Simulation summary

| Crystal | Case | Functional | A$_{iso}$(¹³C) [MHz] | ¹³C anisotropic hyperfine parameter b (A∥ = a + 2b) [MHz] | Voronoi spin population of the atom [electrons] |
|---|---|---|---|---|---|
| 4H-carborundum | N at an interstitial site (N$_{\mathrm{i}}$), 4H polytype, charge +2, spin 1/2, about Cs symmetry, nucleus: C with 4 Si at 1.83 to 1.90 Å, 2.71 Å from the atom with the most spin, mean of 2 alike | PBEsol on HSE06 geometries | 8.62 | 1.99 | 0.017 |